Formula; Case; Functional; Ge-Si distance at the transition state (a bond that the reaction forms) [Å]; H-Si distance at the transition state (a bond that the reaction forms) [Å]; Ge-H distance at the transition state (a bond that the reaction breaks) [Å]
otherwise passivated Si(110):H surface; reaction GeH3SiH3(g) → GeH2SiH3* + H* (dissociative adsorption) at two bonded surface atoms (bare Si and bare Si), 1.25 nm² surface cell; r2SCAN+rVV10; 3.16; 1.60; 1.82